Calculated properties

rhombohedral La4AuAg2Ga (11-20) [R-3m], 7.9 Å slab by sX-LDA (remark: doubtful: it includes the strain energy of another functional's geometry) → specific surface energy 0.90 J/m²
rhombohedral Mg2Rh3Ge2 (10-11) [R-3m], 7.2 Å slab by r2SCAN+SOC (remark: doubtful: it includes the strain energy of another functional's geometry) → specific surface energy 1.64 J/m²